First-principles data

Calculations on SnIr2GeTe8 [P-1, no. 2] with r²SCAN yield a polycrystalline P-wave velocity of 2.898 km s⁻¹, a transverse sound velocity v_t of the polycrystalline aggregate of 1.515 km s⁻¹ and a Θ_D (elastic) of 167.0 K.

Calculations on CoTaGe [P63mc, no. 186] with GGA-PBEsol yield a polycrystalline P-wave velocity of 5.257 km s⁻¹, a transverse sound velocity v_t of the polycrystalline aggregate of 2.909 km s⁻¹ and a Θ_D (elastic) of 399.1 K.

Calculations on Mn2SrH6 [P6/mmm, no. 191] with GGA-PBEsol yield a polycrystalline P-wave velocity of 4.982 km s⁻¹, a transverse sound velocity v_t of the polycrystalline aggregate of 2.808 km s⁻¹ and a Θ_D (elastic) of 439.7 K.

With GGA-PBEsol, we obtain for BiCdCaNa [F-43m, no. 216] a polycrystalline P-wave velocity of 3.192 km s⁻¹, a transverse sound velocity v_t of the polycrystalline aggregate of 1.881 km s⁻¹ and a Θ_D (elastic) of 205.9 K.

Calculations on SnAlPt [F-43m, no. 216] with PET-OMAD-S (machine-learned potential) yield a polycrystalline P-wave velocity of 4.027 km s⁻¹, a transverse sound velocity v_t of the polycrystalline aggregate of 1.740 km s⁻¹ and a Θ_D (elastic) of 217.7 K.

With GGA-PBEsol, we obtain for aluminium monoxycarbide (Al2CO) [R-3m, no. 166] a polycrystalline P-wave velocity of 10.34 km s⁻¹, a transverse sound velocity v_t of the polycrystalline aggregate of 6.118 km s⁻¹ and a Θ_D (elastic) of 937.7 K.

With PET-OMAD-S (machine-learned potential), we obtain for Ca3PCl3 [Pm-3m] a polycrystalline P-wave velocity of 5.914 km s⁻¹, a transverse sound velocity v_t of the polycrystalline aggregate of 3.533 km s⁻¹ and a Θ_D (elastic) of 396.1 K.

With GGA-PBEsol, we obtain for Al4P2AsSb [Amm2, no. 38] a polycrystalline P-wave velocity of 6.130 km s⁻¹, a transverse sound velocity v_t of the polycrystalline aggregate of 3.422 km s⁻¹ and a Θ_D (elastic) of 398.3 K.

With GFN1-xTB (tight binding), we obtain for Sn2Ge3Si3 [Cm, no. 8] a polycrystalline P-wave velocity of 5.066 km s⁻¹, a transverse sound velocity v_t of the polycrystalline aggregate of 2.609 km s⁻¹ and a Θ_D (elastic) of 297.1 K.

Calculations on GaZn2AgBa [Imm2, no. 44] with GGA-PBEsol yield a polycrystalline P-wave velocity of 3.395 km s⁻¹, a transverse sound velocity v_t of the polycrystalline aggregate of 1.612 km s⁻¹ and a Θ_D (elastic) of 193.3 K.

With GGA-PBEsol, we obtain for Mg2CaSr7Ba2 [I4mm, no. 107] a polycrystalline P-wave velocity of 2.894 km s⁻¹, a transverse sound velocity v_t of the polycrystalline aggregate of 1.658 km s⁻¹ and a Θ_D (elastic) of 152.2 K.

Calculations on PtPd3Lu4P4 [Fmm2, no. 42] with GGA-PBEsol yield a polycrystalline P-wave velocity of 4.335 km s⁻¹, a transverse sound velocity v_t of the polycrystalline aggregate of 2.145 km s⁻¹ and a Θ_D (elastic) of 275.7 K.